Computed values

Within r²SCAN, MnScZrS$_{4}$ (Imma) is found to have a magnetic moment of 0.00 μB/atom.
Within r²SCAN, LaTa$_{2}$NbN$_{6}$ (Cm) is found to have a magnetic moment of 0.00 μB/atom.
Within r²SCAN, Mo$_{2}$Re$_{2}$H$_{3}$ (P3m1) is found to have a magnetic moment of 0.00 μB/atom.
Within r²SCAN, AgNbO$_{4}$ (Immm) is found to have a magnetic moment of 0.00 μB/atom.
Within r²SCAN, ScAgC (I4/mmm) is found to have a magnetic moment of 0.00 μB/atom.
Within r²SCAN, ZrGeO (Cmcm) is found to have a magnetic moment of 0.00 μB/atom.
Within r²SCAN+rVV10, NiFe$_{2}$Se$_{3}$ (Cmme) is found to have a magnetic moment of 0.17 μB/atom.
Co$_{5}$Ge (P2$_{1}$/m) was studied in r²SCAN, where its magnetic moment equals 1.44 μB/atom.